Crystal; Symmetry; Theory; Atomic volume [Å³/atom]
Nb₂SC; #44; DFT (PBEsol); 13.2